DFT results

When tetragonal MgZr<sub>2</sub>Al (No. 123) is calculated with optB88-vdW, the DOS near E<sub>F</sub> (about ±0.4 eV) is 0.737 states/eV per atom.

When tetragonal Pd<sub>2</sub>AgZn (No. 123) is calculated with r2SCAN+SOC, the DOS near E<sub>F</sub> (about ±0.4 eV) is 0.239 states/eV per atom.

We ran DFT (LDA) on Si substituting for Al (14-fold site) in NpFe4Al8 (I4/mmm) (12.5% Si) (remark: doubtful) and found that its DOS near E<sub>F</sub> (about ±0.4 eV) is 1.055 states/eV per atom, its near-E<sub>F</sub> spin polarization is -54.76 %, its cell spin magnetic moment is 1.042 μ_B and its maximum site-projected spin moment is 3.404 μ_B.

We ran DFT-PBEsol on a neutral Au monovacancy in cubic AuCu<sub>4</sub>Sn (No. 216) (24-site supercell) and found that its DOS near E<sub>F</sub> (about ±0.4 eV) is 0.383 states/eV per atom.

When tetragonal Co<sub>9</sub>Se<sub>8</sub> (No. 139) is calculated with DFT-r2SCAN, the DOS near E<sub>F</sub> (about ±0.4 eV) is 0.509 states/eV per atom.

We ran MVS on a neutral Ga-on-Al antisite (13-fold site) in RuGa2Al6 (P31m) (27-atom cell) and found that its DOS near E<sub>F</sub> (about ±0.4 eV) is 0.213 states/eV per atom.

When trigonal AuAg (No. 164) is calculated with DFT-PBEsol (remark: doubtful), the DOS near E<sub>F</sub> (about ±0.4 eV) is 0.341 states/eV per atom.

When Bi at the As position (next to 3 Pd and 6 Zr) in trigonal ZrPdAs (No. 157) (1 of 9 replaced) is calculated with revTPSS (remark: doubtful: the average over energy may be far from the value at the Fermi level itself, and can even change the other way), the DOS near E<sub>F</sub> (about ±0.4 eV) is 0.596 states/eV per atom.

We ran WC on Sb substituting for Si in TiTa2Si2 (P4/mbm) (1 in 12) and found that its DOS near E<sub>F</sub> (about ±0.4 eV) is 0.452 states/eV per atom.

When a neutral Ge vacancy (site 4 of 4) in Sn5Ge7 (P2) (24-atom cell) is calculated with DFT (LDA), the DOS near E<sub>F</sub> (about ±0.4 eV) is 0.291 states/eV per atom.

When trigonal Hf<sub>2</sub>CoCu<sub>3</sub>Al<sub>2</sub> (No. 156) is calculated with optB88-vdW, the DOS near E<sub>F</sub> (about ±0.4 eV) is 0.522 states/eV per atom.

When Si at the Ga position in hexagonal Y<sub>2</sub>Ir<sub>3</sub>Ga (No. 194) (1 of 6 replaced) is calculated with DFT-HSE06, the DOS near E<sub>F</sub> (about ±0.4 eV) is 0.396 states/eV per atom.

We ran DFT-r2SCAN on Hf3Si (I-4) and found that its DOS near E<sub>F</sub> (about ±0.4 eV) is 0.805 states/eV per atom.

We ran rMS-RPBEl on a neutral N interstitial in orthorhombic CaW<sub>2</sub>B<sub>6</sub> (No. 71) (27-site supercell) and found that its DOS near E<sub>F</sub> (about ±0.4 eV) is 0.261 states/eV per atom.

We ran r2SCAN+SOC on tetragonal HfAuAg (No. 107) and found that its DOS near E<sub>F</sub> (about ±0.4 eV) is 0.453 states/eV per atom.

When a neutral B interstitial in hexagonal Hf<sub>3</sub>Zr<sub>3</sub>In (No. 176) (28-site supercell) is calculated with DFT-HSE06, the DOS near E<sub>F</sub> (about ±0.4 eV) is 0.637 states/eV per atom.